Formula & Space group & Case & Theory & Remark & Result & experiment \\
\hline
Al$_5$CuCo$_4$ & P4/mmm & substitutional tin on the aluminum site (Sn$_{Al}$) (site 1 of 3), 10% Sn substitution & DFT-r2SCAN & - & density of states within about 0.4 eV of the Fermi energy 0.454 states/eV per atom & - \\
Zr4MoGe3 & I4/mcm & - & DFT-r2SCAN & - & density of states within about 0.4 eV of the Fermi energy 0.557 states/eV per atom; G$_{Hill}$ 76.15 GPa; VRH-averaged elastic modulus E 195.0 GPa; elastic stiffness coefficient c$_{11}$ 280.1 GPa; elastic stiffness coefficient c$_{12}$ 108.7 GPa; elastic stiffness coefficient c$_{13}$ 70.96 GPa & - \\
AlCu$_2$Pt & C2/m & neutral copper-on-aluminum antisite defect (Cu$_{Al}$), periodic cell with 36 atoms & HSE03 & - & density of states within about 0.4 eV of the Fermi energy 0.247 states/eV per atom & - \\
TiIr3 & P63/mmc & (10-10) surface, 9.5 Å film & PET-MAD-S 1.6 (machine-learned potential) & - & specific surface energy 2.95 J/m2 & - \\
ZnSrO$_2$(10$\bar{1}$0) surface & P3$_1$21 & film thickness 11.4 Å & DFT-PBEsol & - & E$_{vac}$ − E$_{CBM}$ 2.39 eV & - \\
TaVMn2Ir2Al2 & P-4m2 & neutral Mn-on-V antisite, 32-atom cell & DFT-PBEsol & - & density of states within about 0.4 eV of the Fermi energy 0.328 states/eV per atom; spin polarisation in the vicinity of the Fermi level 19.01 %; total magnetization of the cell 1.909 Bohr magnetons; max. atomic spin moment m$_s$ 2.546 Bohr magnetons & - \\
VLuO$_4$ & P2/c & - & DFT-PBEsol & - & shortest nearest-neighbor distance 1.711 angstrom & - \\
kesterite SnZnCu$_2$Se$_4$ & I$\bar{4}$ & substitutional iridium on the tin site (Ir$_{Sn}$), site fraction 1/4 & DFT-r2SCAN & - & calculated largest gap near E$_F$ 0.218 eV; calculated HOMO-LUMO gap 0.000 eV & undoped SnZnCu2Se4 (I-4): band gap 1.0 eV (direct) \\
Fe2AlSi & Pm-3m & - & DFT (LDA) & - & density of states within about 0.4 eV of the Fermi energy 0.845 states/eV per atom & - \\
Al$_2$PAs(110) surface & I$\bar{4}$2d & film thickness 7.9 Å & DFT-HSE06 & - & specific surface energy 0.89 J/m2 & - \\
Co$_{12}$NbTaTi$_2$ & P4/mmm & neutral vacancy on the titanium sublattice (V$_{Ti}$), 32-atom cell, μ$_i$ = μ$_i$(pure element) & DFT-r2SCAN & doubtful: the cells may be in different spin or electronic states, so their differences needn't come from the stated change & formation energy 1.55 eV & - \\
Sc5ZrIn4 & P4/mmm & neutral In-on-Zr antisite, 40-atom cell, from the pure elements & PET-OMat-S (machine-learned potential) & - & formation energy -0.55 eV & - \\
PdNi5 & P-6m2 & (11-20) surface, 6.3 Å film & DFT-HSE06 & - & workfunction 4.39 eV & - \\
B$_4$AsP$_3$ & P$\bar{4}$3m & - & r²SCANh & - & median of the optical transition energies 6.828 eV & - \\
Pb$_2$AgClBr$_4$(100) surface & C2/m & film thickness 5.9 Å & DFT-PBEsol & - & ionization potential 5.81 eV & - \\
Al$_3$Au$_4$La$_2$Si & P$\bar{4}$m2 & neutral vacancy on the gold sublattice (V$_{Au}$) (site 1 of 3), periodic cell with 30 atoms & MS-B86bl & - & density of states within about 0.4 eV of the Fermi energy 0.499 states/eV per atom & - \\
ZrHfN$_2$(010) surface & Pmmn & film thickness 9.0 Å & DFT-r2SCAN & - & workfunction 2.03 eV & - \\
Pb$_4$CaS$_5$(001) surface & Immm & film thickness 10.4 Å & DFT-r2SCAN & - & ⟨d$_{NN}$⟩ 2.873 angstrom; vertical distance between the film's topmost and bottommost nuclei 8.272 angstrom; shortest nearest-neighbor distance 2.848 angstrom & - \\
CoAsO$_4$ & Pnc2 & substitutional iridium on the cobalt site (Ir$_{Co}$), site fraction 1/4 & DFT-r2SCAN & - & calculated largest gap near E$_F$ 0.386 eV; calculated HOMO-LUMO gap 0.386 eV & - \\
RuY$_2$Ca & P4/mmm & - & DFT-PBEsol & - & volume 27.3 Å³/atom & - \\
InIrHf & P$\bar{6}$2m & - & DFT-PBEsol & - & calculated bandgap energy 0.00 eV & - \\
Ta$_2$FeS$_6$ & C2/m & neutral vacancy on the sulfur sublattice (V$_{S}$) (site 2 of 3), periodic cell with 27 atoms & PBEsol+DMFT & - & maximum PM-phase persistent d-shell moment 2.725 Bohr magnetons; largest instantaneous d-shell moment m$_{inst}$ 2.880 Bohr magnetons & - \\
ZnCd$_2$BeS$_4$(11$\bar{2}$0) surface & R3m & film thickness 7.7 Å & vdW-DF2 & doubtful: it includes the strain energy of another functional's geometry & specific surface energy 0.24 J/m2 & - \\
GaCrAg$_2$F$_8$ & Cmmm & - & DFT-PBEsol & - & min. optical phonon freq. at Γ (imag. as negative) 15.74 cm-1 & - \\